At the r2SCAN+SOC level, the Cd_{Al} defect in G-phase Al₁₂Mn (site fraction 1/24) shows an electronic DOS in a window of about ±0.4 eV centered on the Fermi energy of 0.299 states/eV per atom.
According to revTPSS, an orthorhombic MgSb₂Sr₂(100) slab (space group Cmc2₁, orthorhombic) (9.5 Å thick film) has a computed VBM–CBM gap of 0.8 eV.
According to LDA, a neutral Sb vacancy in TiSbTe (space group C2/m) (30-atom cell) has an electronic DOS in a window of about ±0.4 eV centered on the Fermi energy of 0.454 states/eV per atom.
At the r²SCAN level, the neutral V_{Co} defect (site 2 of 5) in orthorhombic Co₁₀HfLa (space group Pmmm, orthorhombic) (supercell of 24 atoms) shows an average outward breathing displacement of the defect's nearest neighbours of 0.034 Å and a largest displacement of a host atom of 0.058 Å.
At the PET-OMat-S (machine-learned potential) level, orthorhombic RuSi₂TiV (space group Pmc2₁, orthorhombic) (remark: doubtful: the cell and its end members may not have kept one structure) shows a mixing energy relative to Ti₂RuSi₂ and V₂RuSi₂ in the P4/mbm structure of -0.576 meV atom⁻¹.
At the r²SCAN level, the Pb_{Ge} defect in L12 Fe₃Ge (site fraction 1/8) shows a substitution energy of 2.1 eV.
At the LDA level, the Mg_{Ti} defect (site 2 of 4) in monoclinic Al₆CuTi₇ (space group P2/m, monoclinic) (site fraction 1/14) (remark: doubtful: it includes the strain energy of another functional's geometry) shows a substitution energy of 1.1 eV.
According to PET-MAD-S 1.6 (machine-learned potential), a tetragonal Ba₈Ca(100) slab (space group I4/mmm, tetragonal) (12.8 Å thick film) has a surface energy per unit area of 0.3 J/m2.
At the PBEsol level, a trigonal BeMgSe₂(112̄0) slab (space group P3m1, trigonal) (11.6 Å thick film) shows a surface energy per unit area of 0.3 J/m2.
At the HSE06 level, a trigonal Mn₃PtRh₂(101̄0) slab (space group P3̄m1, trigonal) (3.7 Å thick film) shows a total magnetic moment per atom of 2.5 Bohr magnetons per atom.
According to PBEsol, a trigonal MgP₂Zn₂(112̄0) slab (space group P3̄m1, trigonal) (5.9 Å thick film) has a conduction band minimum below the vacuum level of 4.4 eV.
According to r²SCAN, orthorhombic HKSn (space group Ama2, orthorhombic) has an effective mass of electrons of 0.47 mₑ.